First-principles data

| compound | symmetry | system | theory | remark | result |
|---|---|---|---|---|---|
| Ag3 Pt4 W1 | I4/mmm | - | HSE06 hybrid DFT | - | volume 16.0 Å³ per atom |
| Ag1 Cu1 O3 P1 | Pc | - | r2SCAN meta-GGA | doubtful | static dielectric constant 7.7 |
| potassium tetrachloroplumbate(II) (K$_2$PbCl$_4$) | C2/m | (001) plane strained biaxially by -1.6% | HSE06 hybrid DFT | - | volume 31.7 Å³ per atom |
| Mg4HgS4Te | Cm | - | MACE-MPA-0 (machine-learned potential) | - | volume 25.8 Å³ per atom |